Relaxed structures from a DFT study of N on As's site at the As core of the 30° Shockley partial in BAs (F-43m)

They can include metastable forms and reference structures, such as a clean host or a free molecule. Learned potentials proposed many of the starting structures, and made any amorphous part.

The defect in the dipole's cell (As287B288N, charge -2), relaxed in r2SCAN:
576
Lattice="18.0959 -16.6167 0.8433 17.1672 16.6167 -0.6945 0 0 13.5337" pbc="T T T"
As 10.554 7.941 -0.269
B 12.528 8.631 -0.169
B 24.302 8.73 -0.207
B 14.555 3.078 -0.062
As 14.517 5.158 -0.116
As 20.408 5.196 -0.092
B 16.476 5.857 -0.092
B 22.351 5.91 -0.136
As 16.464 7.932 -0.102
As 22.348 7.988 -0.143
B 18.421 8.626 -0.095
As 12.546 10.716 -0.146
As 18.432 10.698 -0.068
B 14.523 11.396 -0.081
B 20.385 11.389 -0.084
As 18.509 2.418 -0.023
B 20.446 3.122 -0.048
As 14.573 13.472 -0.013
As 20.424 13.459 -0.019
B 16.548 14.166 0.016
As 10.799 -0.476 0.118
B 12.737 0.261 0.072
B 22.653 -2.405 0.219
B 9.124 -4.872 0.296
As 24.711 -5.856 0.376
As 26.687 -3.017 0.42
As 7.16 -5.798 0.508
B 26.683 -5.132 0.469
B 5.207 -2.471 0.654
As 5.253 -0.378 0.748
B 28.707 -2.373 0.775
B 3.355 0.34 0.822
As 34.769 -0.356 0.976
B 32.855 0.352 1.021
As 3.553 2.422 1.004
B 5.563 3.09 1.074
As 28.852 -0.292 1.155
As 5.6 5.173 1.151
B 29.113 3.194 1.292
As 29.138 5.245 1.317
B 7.584 5.844 1.313
B 25.255 5.941 1.439
As 25.247 7.997 1.444
B 9.567 8.656 1.387
As 9.631 2.326 1.491
As 27.179 2.531 1.484
As 11.558 5.149 1.49
As 23.326 5.213 1.539
As 13.515 7.936 1.539
As 21.435 2.429 1.643
B 11.591 3.063 1.557
B 23.36 3.141 1.58
As 17.469 5.172 1.608
B 13.522 5.854 1.555
B 19.417 5.871 1.599
As 19.402 7.939 1.591
B 15.481 8.625 1.585
B 21.349 8.639 1.563
As 15.495 10.703 1.612
As 21.351 10.701 1.591
B 17.458 11.393 1.634
As 25.397 -0.29 1.75
B 21.531 0.355 1.724
As 15.566 2.4 1.654
B 17.512 3.101 1.655
As 17.499 13.467 1.698
B 19.457 14.162 1.698
B 17.751 -13.476 1.843
B 13.764 -2.441 1.839
As 13.727 -0.375 1.782
As 19.598 -0.347 1.754
B 9.859 0.273 1.811
B 15.663 0.329 1.758
As 15.792 -14.173 1.852
As 17.8 -11.404 1.903
B 19.763 -10.716 1.92
As 19.781 -8.64 1.944
B 15.867 -7.943 1.937
As 15.849 -5.875 1.922
B 17.796 -5.185 1.914
As 11.803 -3.16 1.888
As 17.745 -3.114 1.861
B 19.692 -2.42 1.863
B 13.915 -10.693 1.952
As 13.92 -8.631 1.967
B 21.746 -7.953 1.987
B 10.009 -7.899 2.034
As 21.739 -5.873 1.968
As 9.992 -5.809 2.018
B 11.949 -5.204 1.987
B 23.701 -5.173 2.032
As 23.666 -3.092 1.961
B 25.619 -2.355 2.019
As 8.05 -0.604 1.966
As 25.696 -8.67 2.135
As 27.678 -5.858 2.206
B 6.124 -5.216 2.238
B 27.165 0.577 2.171
B 29.664 -5.195 2.377
As 6.067 -3.169 2.359
B 6.294 0.309 2.432
As 29.706 -3.113 2.452
B 7.875 -2.406 2.499
B 31.71 -2.44 2.531
As 2.386 -0.361 2.506
B 0.466 0.346 2.551
As 31.901 -0.354 2.698
B 30.025 0.352 2.775
As 6.544 2.371 2.772
As 30.079 2.458 2.923
B 28.163 5.953 3.019
B 8.571 3.011 3.085
B 26.207 3.301 3.134
As 8.576 5.122 3.052
As 26.207 5.308 3.126
B 10.551 5.841 3.146
As 10.553 7.942 3.115
B 22.344 5.884 3.245
As 22.326 7.947 3.239
B 12.527 8.632 3.216
B 24.27 8.644 3.174
As 12.543 10.72 3.241
As 12.614 2.385 3.297
As 24.325 2.468 3.275
B 14.566 3.093 3.322
B 20.448 3.111 3.332
As 14.522 5.167 3.267
As 20.404 5.181 3.289
B 16.479 5.861 3.291
As 16.464 7.934 3.28
B 18.42 8.626 3.287
As 18.427 10.698 3.316
B 14.52 11.398 3.307
B 20.377 11.391 3.304
B 18.607 0.34 3.438
B 24.36 0.375 3.387
As 18.511 2.413 3.357
As 14.564 13.475 3.38
As 20.378 13.463 3.386
B 16.538 14.167 3.409
As 18.704 -14.18 3.523
B 20.682 -13.483 3.547
As 14.787 -3.124 3.545
B 16.737 -2.426 3.53
As 10.812 -0.401 3.537
As 16.671 -0.355 3.454
As 22.476 -0.333 3.454
B 12.741 0.314 3.47
B 14.848 -13.463 3.571
As 14.881 -11.394 3.622
As 20.736 -11.41 3.613
B 16.832 -10.707 3.604
As 16.844 -8.636 3.624
B 18.799 -7.948 3.63
As 18.785 -5.876 3.615
B 14.865 -5.19 3.613
B 20.739 -5.186 3.638
As 20.692 -3.113 3.58
B 10.914 -2.471 3.632
B 22.639 -2.405 3.605
B 22.714 -10.733 3.674
As 10.994 -8.606 3.716
As 22.736 -8.647 3.695
B 12.946 -7.942 3.67
As 12.93 -5.886 3.657
B 24.709 -7.957 3.792
As 24.714 -5.858 3.758
B 9.046 -5.243 3.792
B 26.689 -5.139 3.85
As 26.702 -3.031 3.797
As 7.097 -5.918 3.892
As 9.028 -3.208 3.853
B 27.227 0.573 3.995
B 5.135 -2.464 4.065
B 28.736 -2.389 4.137
As 5.295 -0.381 4.129
B 3.383 0.341 4.206
As 34.748 -0.355 4.386
As 28.983 -0.314 4.415
B 32.826 0.351 4.433
As 3.551 2.425 4.388
B 5.555 3.098 4.458
As 5.598 5.179 4.535
B 29.131 3.204 4.637
As 27.211 2.523 4.713
As 29.142 5.253 4.682
B 7.583 5.845 4.697
B 9.566 8.657 4.772
As 9.619 2.339 4.878
B 11.591 3.07 4.942
As 11.557 5.154 4.875
As 23.32 5.204 4.933
B 13.524 5.856 4.939
B 25.251 5.926 4.854
As 13.516 7.936 4.922
As 25.242 7.973 4.854
B 21.343 8.624 4.946
As 25.523 -0.275 5.009
As 15.576 2.407 5.035
As 21.429 2.425 5.035
B 17.519 3.103 5.037
B 23.353 3.136 4.972
As 17.47 5.173 4.991
B 19.417 5.866 4.981
As 19.397 7.934 4.974
B 15.482 8.625 4.968
As 15.496 10.7 4.996
As 21.341 10.686 4.973
B 17.458 11.391 5.019
B 15.686 0.336 5.133
B 21.511 0.351 5.132
As 17.49 13.465 5.09
B 19.437 14.163 5.094
As 15.784 -14.173 5.243
B 17.746 -13.475 5.233
As 17.739 -3.116 5.24
B 13.837 -2.438 5.25
B 19.686 -2.421 5.244
As 13.763 -0.366 5.157
As 19.587 -0.349 5.155
B 9.795 0.285 5.221
As 17.797 -11.403 5.287
B 13.919 -10.692 5.33
B 19.762 -10.714 5.305
As 13.922 -8.633 5.347
As 19.781 -8.638 5.327
B 15.868 -7.943 5.319
As 15.852 -5.876 5.304
B 17.797 -5.186 5.296
As 11.913 -3.146 5.311
As 23.679 -3.08 5.338
B 10.03 -7.976 5.447
B 21.748 -7.95 5.37
As 10.023 -5.936 5.446
As 21.743 -5.869 5.35
B 11.953 -5.213 5.359
B 23.708 -5.167 5.412
B 25.644 -2.342 5.382
As 25.696 -8.669 5.519
As 27.675 -5.856 5.593
B 6.115 -5.253 5.617
B 8.051 -2.582 5.589
As 6.112 -3.205 5.686
B 29.658 -5.188 5.767
As 29.693 -3.101 5.849
B 31.691 -2.433 5.925
As 8.04 -0.573 5.858
As 2.395 -0.36 5.884
B 0.484 0.349 5.929
B 6.235 0.321 5.856
As 31.803 -0.339 6.112
B 29.853 0.388 6.196
As 6.53 2.384 6.163
As 30.028 2.473 6.312
As 8.574 5.129 6.438
B 28.178 5.91 6.41
B 8.569 3.022 6.475
B 26.267 3.124 6.508
As 26.243 5.207 6.506
B 10.552 5.846 6.531
As 10.554 7.944 6.498
B 22.337 5.882 6.63
As 22.322 7.943 6.624
B 12.529 8.632 6.598
B 24.262 8.645 6.559
As 12.546 10.717 6.622
B 24.509 0.385 6.736
As 12.627 2.394 6.678
As 18.509 2.413 6.743
As 24.346 2.446 6.652
B 14.576 3.1 6.705
B 20.443 3.112 6.718
As 14.527 5.173 6.651
As 20.399 5.181 6.674
B 16.483 5.864 6.675
As 16.466 7.937 6.665
B 18.422 8.626 6.672
As 18.429 10.698 6.701
B 14.522 11.397 6.688
B 20.382 11.386 6.686
As 16.669 -0.355 6.843
As 22.556 -0.335 6.815
B 12.796 0.324 6.836
B 18.595 0.341 6.826
As 14.57 13.473 6.762
As 20.408 13.458 6.753
B 16.544 14.167 6.796
As 18.708 -14.177 6.907
B 20.683 -13.481 6.931
As 14.826 -3.125 6.946
B 16.759 -2.427 6.923
As 10.894 -0.391 6.908
B 14.825 -13.47 6.958
As 14.872 -11.399 7.007
As 20.736 -11.408 6.997
B 16.828 -10.71 6.988
As 16.843 -8.638 7.007
B 18.799 -7.948 7.013
As 12.933 -5.893 7.04
As 18.788 -5.874 6.997
B 14.872 -5.194 6.996
B 20.744 -5.184 7.021
As 20.697 -3.109 6.96
B 10.94 -2.476 7.013
B 22.652 -2.406 6.984
B 22.714 -10.73 7.059
As 11.005 -8.657 7.117
As 22.735 -8.645 7.079
B 12.948 -7.956 7.053
As 24.711 -5.855 7.143
B 24.708 -7.955 7.176
B 9.06 -5.3 7.168
B 26.683 -5.131 7.236
As 9.051 -3.278 7.207
As 26.686 -3.016 7.187
As 7.096 -5.929 7.276
B 5.185 -2.474 7.415
B 28.707 -2.372 7.543
As 5.238 -0.372 7.529
B 3.345 0.346 7.604
As 34.763 -0.356 7.748
B 32.85 0.353 7.79
As 3.547 2.429 7.776
As 28.851 -0.29 7.922
B 5.555 3.102 7.851
As 5.597 5.182 7.922
B 29.113 3.19 8.061
As 29.14 5.238 8.086
B 7.582 5.849 8.083
B 25.253 5.92 8.21
As 25.245 7.967 8.219
B 9.567 8.657 8.155
As 9.646 2.354 8.259
As 27.179 2.53 8.253
B 11.607 3.083 8.325
B 23.358 3.134 8.349
As 11.565 5.162 8.258
As 23.323 5.201 8.309
B 13.529 5.862 8.323
As 13.518 7.942 8.307
B 21.348 8.628 8.331
As 15.576 2.408 8.422
As 21.433 2.424 8.411
B 17.519 3.104 8.422
As 17.471 5.175 8.376
B 19.418 5.868 8.367
As 19.401 7.936 8.359
B 15.485 8.63 8.353
As 15.498 10.706 8.381
As 21.352 10.69 8.357
B 17.462 11.394 8.404
As 19.599 -0.349 8.522
As 25.395 -0.29 8.518
B 15.686 0.336 8.523
B 21.53 0.352 8.492
As 17.515 13.468 8.476
B 19.484 14.162 8.481
As 15.789 -14.173 8.621
B 17.748 -13.475 8.613
As 17.753 -3.116 8.629
B 13.848 -2.439 8.632
B 19.696 -2.421 8.629
As 8.092 -0.571 8.582
As 13.762 -0.366 8.553
B 9.903 0.304 8.571
As 17.798 -11.403 8.671
B 13.917 -10.699 8.718
B 19.762 -10.715 8.69
As 13.925 -8.64 8.732
As 19.78 -8.639 8.712
B 15.871 -7.947 8.703
As 15.858 -5.879 8.687
As 21.738 -5.873 8.736
B 11.958 -5.217 8.739
B 17.802 -5.187 8.679
As 11.926 -3.149 8.694
As 23.664 -3.092 8.728
B 10.035 -7.986 8.831
B 21.746 -7.953 8.756
As 10.03 -5.946 8.834
B 23.7 -5.173 8.799
B 25.617 -2.355 8.786
As 25.696 -8.666 8.902
B 8.084 -2.572 8.895
B 27.164 0.576 8.94
As 27.678 -5.857 8.974
B 6.129 -5.248 8.998
B 29.664 -5.194 9.145
As 6.149 -3.196 9.058
As 29.704 -3.112 9.221
B 6.345 0.309 9.206
B 31.707 -2.44 9.302
As 2.385 -0.36 9.281
B 0.463 0.345 9.321
As 31.898 -0.354 9.467
B 30.023 0.352 9.545
As 6.558 2.376 9.537
As 30.079 2.457 9.693
As 8.579 5.129 9.819
B 28.17 5.933 9.801
B 8.579 3.021 9.856
B 26.206 3.298 9.907
As 26.208 5.304 9.901
B 10.555 5.846 9.915
As 10.555 7.945 9.883
B 24.273 8.641 9.942
As 24.325 2.467 10.045
As 14.526 5.171 10.035
B 22.345 5.883 10.014
As 16.469 7.938 10.049
As 22.329 7.946 10.009
B 12.528 8.634 9.984
As 12.544 10.721 10.008
As 12.622 2.389 10.064
As 18.513 2.414 10.127
B 14.572 3.098 10.09
B 20.449 3.112 10.101
As 20.405 5.182 10.058
B 16.482 5.865 10.059
B 18.426 8.63 10.056
As 18.438 10.703 10.083
B 14.521 11.399 10.075
B 20.395 11.393 10.07
As 14.567 13.475 10.147
As 20.47 13.464 10.149
As 16.678 -0.355 10.227
As 22.475 -0.333 10.223
B 12.761 0.317 10.224
B 18.611 0.342 10.208
B 24.359 0.374 10.156
B 16.544 14.166 10.177
As 18.703 -14.18 10.292
B 14.847 -13.463 10.34
B 20.682 -13.484 10.32
As 14.828 -3.126 10.331
As 20.693 -3.113 10.349
B 16.762 -2.427 10.307
As 10.842 -0.396 10.294
As 14.881 -11.395 10.392
As 20.735 -11.411 10.383
B 16.832 -10.707 10.373
B 22.714 -10.733 10.447
As 16.845 -8.637 10.393
B 12.953 -7.953 10.433
B 18.799 -7.948 10.399
As 12.946 -5.896 10.417
As 18.786 -5.876 10.384
B 14.879 -5.194 10.375
B 20.74 -5.186 10.407
B 10.944 -2.475 10.376
B 22.639 -2.405 10.374
As 11.008 -8.638 10.508
As 22.735 -8.647 10.465
As 24.713 -5.858 10.526
B 9.065 -5.254 10.528
B 24.708 -7.956 10.561
B 26.688 -5.139 10.617
As 9.043 -3.205 10.579
As 26.7 -3.031 10.565
As 7.109 -5.921 10.661
B 5.29 -2.472 10.827
B 27.226 0.571 10.765
B 28.733 -2.39 10.905
As 5.343 -0.386 10.894
B 3.408 0.33 10.96
As 34.747 -0.356 11.154
As 28.982 -0.315 11.184
B 32.825 0.35 11.2
As 3.564 2.416 11.152
B 5.569 3.084 11.231
As 5.603 5.171 11.304
B 29.132 3.201 11.412
As 27.211 2.522 11.483
As 29.145 5.247 11.461
B 7.586 5.844 11.466
B 9.566 8.657 11.54
As 9.622 2.334 11.637
As 11.559 5.15 11.643
B 25.252 5.94 11.627
As 25.25 7.994 11.627
B 11.587 3.065 11.707
B 23.354 3.142 11.741
As 23.323 5.213 11.702
B 13.524 5.854 11.706
B 19.418 5.87 11.75
As 13.517 7.935 11.69
As 19.404 7.938 11.743
B 15.483 8.625 11.735
B 21.35 8.635 11.713
As 21.355 10.694 11.74
As 25.522 -0.275 11.777
As 15.572 2.404 11.805
As 21.431 2.429 11.803
B 17.516 3.103 11.806
As 17.471 5.174 11.759
As 15.5 10.701 11.762
B 17.464 11.392 11.784
As 17.514 13.465 11.846
B 19.478 14.161 11.846
As 13.752 -0.377 11.928
As 19.588 -0.347 11.926
B 15.677 0.333 11.903
B 21.511 0.354 11.901
As 15.785 -14.174 12.011
B 17.747 -13.476 12.001
As 17.746 -3.115 12.017
B 13.833 -2.444 12.012
B 19.69 -2.42 12.018
B 9.808 0.286 11.957
As 17.797 -11.404 12.056
B 13.92 -10.691 12.1
B 19.762 -10.714 12.074
As 13.923 -8.631 12.118
As 19.781 -8.638 12.096
B 21.747 -7.95 12.139
B 15.87 -7.943 12.089
As 15.852 -5.876 12.075
As 21.742 -5.869 12.119
B 11.967 -5.216 12.097
B 17.797 -5.185 12.066
As 11.908 -3.157 12.067
As 23.679 -3.08 12.107
B 25.643 -2.342 12.15
B 10.03 -7.95 12.217
As 10.031 -5.896 12.205
B 23.707 -5.167 12.18
As 25.696 -8.67 12.287
As 27.675 -5.856 12.36
B 6.122 -5.239 12.386
B 29.658 -5.189 12.534
As 6.248 -3.206 12.506
B 8.321 -2.721 12.536
As 8.111 -0.641 12.543
As 29.693 -3.102 12.614
As 2.409 -0.362 12.64
B 6.307 0.273 12.619
B 31.691 -2.434 12.69
B 0.492 0.345 12.688
As 31.803 -0.341 12.879
As 6.556 2.352 12.926
B 29.854 0.386 12.965
As 30.03 2.47 13.082
B 8.575 3.01 13.24
As 8.577 5.121 13.205
B 28.174 5.927 13.181
B 26.267 3.13 13.276
As 26.243 5.216 13.275
B 10.552 5.841 13.297
As 12.598 2.353 13.444
As 24.348 2.45 13.419
B 24.51 0.387 13.504
N 9.269 -3.361 13.558
As 16.66 -0.354 13.613
As 22.557 -0.333 13.583
B 18.59 0.343 13.595
As 18.714 -14.181 13.671
B 14.825 -13.469 13.727
B 20.69 -13.486 13.695
As 14.805 -3.122 13.713
As 20.699 -3.108 13.73
B 10.63 -2.669 13.692
B 16.746 -2.425 13.695
As 14.873 -11.397 13.776
As 20.739 -11.412 13.762
B 16.828 -10.709 13.757
B 22.717 -10.734 13.825
As 16.843 -8.637 13.776
As 22.736 -8.648 13.846
B 12.945 -7.944 13.821
B 18.799 -7.947 13.782
As 12.923 -5.882 13.806
As 18.787 -5.874 13.767
B 14.863 -5.19 13.764
B 20.743 -5.183 13.789
As 10.998 -8.629 13.885
B 24.709 -7.956 13.943
